Calculated properties

gas-phase reaction Al(C2H5)3 → Al(C2H5)2(CH2) + CH3 / ωB97M(2)//PBE0-D3(BJ) (remark: not checked against measurements) / reaction enthalpy at 298 K 346.5 kJ/mol
alpha-MoTe₂, Cl substituting for Te / DD-RSH-CAM (remark: this method missed its lab check on levels) / zero-phonon line energy E_ZPL for capture of a hole by the defect with charge 0 0.77 eV / reorganization energy for hole capture by the q = 0 defect 0.26 eV / avg. phonon energy (h⁺ capture at q = 0) 18 meV / lower bound on the HR factor for hole capture at charge 0 14.2 / classical hole capture barrier (q = 0) 0.26 eV / emission peak energy for radiative hole capture in charge state 0 0.51 eV
amorphous InGaZnO4, O atom (bonded to 2 In and 2 Zn; 3.76 Å from the defect) at an O vacancy (charge 0; the missing O was bonded to 1 In, 1 Ga and 1 Zn; nearest metals Ga at 1.8 Å, In at 2.1 Å, Zn at 2.4 Å, Ga at 2.8 Å and Ga at 3.2 Å) / HSE06 on r2SCAN geometries (remark: such values missed their lab check; a learned potential made the glass; it may ionize in a larger cell) / ¹⁷O quadrupole coupling constant (C_Q) -1.86 MHz
rock-salt SnP / r2SCAN (remark: not checked against measurements) / SF, summed over both spins 33.3 Å⁻² / mean Fermi velocity vF 14.6 ×10⁵ m/s / density of states at the Fermi level 0.305 states/(eV atom)